First-principles data

Q: What does RPBE give for ordered O-for-Si substitution (1 per 16 Si sites) in silicon (Si) (space group No. 227) (neutral Si15O cell of symmetry Imm2, in tension along [111], other stresses relaxed) (remark: the cell distorts with no load, and only one orientation of that was followed)?
A: The true axial stress σt under 1% tensile strain is 1.36 GPa, the true axial stress σt under 2.5% tensile strain is 3.28 GPa, the true axial stress σt under 5% tensile strain is 6.32 GPa, the true axial stress σt under 7.5% tensile strain is 9.03 GPa, the true axial stress σt under 10% tensile strain is 11.4 GPa and the true axial stress σt under 12.5% tensile strain is 13.2 GPa.

Q: What does GGA-PBEsol give for cubic tantalum metal (Ta) (space group No. 229) (in tension along [110], other stresses relaxed) (remark: past the first instability in r2SCAN)?
A: The true axial stress σt under 25% tensile strain is 32.5 GPa, the true axial stress σt under 27.5% tensile strain is 34.0 GPa, the true axial stress σt under 30% tensile strain is 35.1 GPa, the true axial stress σt under 32.5% tensile strain is 35.7 GPa, the true axial stress σt under 35% tensile strain is 36.0 GPa and the true axial stress σt under 37.5% tensile strain is 35.7 GPa.

Task: estimate the optB88-vdW result for hexagonal carbon (C) (space group No. 194) (graphitic structure, in tension along [2-1-10], other stresses relaxed).
Answer: true axial stress σt under 27.5% tensile strain 113.2 GPa, true axial stress σt under 30% tensile strain 112.0 GPa, true axial stress σt under 32.5% tensile strain 111.7 GPa and true axial stress σt under 35% tensile strain 110.0 GPa

Q: What does r²SCAN give for ordered As-for-N substitution (1 per 8 N sites) in aluminum nitride (AlN) (space group No. 186) (wurtzite structure, neutral Al8N7As cell of symmetry P3m1, in tension along [0001], other stresses relaxed)?
A: The true axial stress σt under 1% tensile strain is 3.08 GPa, the true axial stress σt under 2.5% tensile strain is 7.64 GPa, the true axial stress σt under 5% tensile strain is 15.0 GPa, the true axial stress σt under 7.5% tensile strain is 21.5 GPa, the true axial stress σt under 8.8% tensile strain is 24.3 GPa and the true axial stress σt under 10% tensile strain is 26.7 GPa.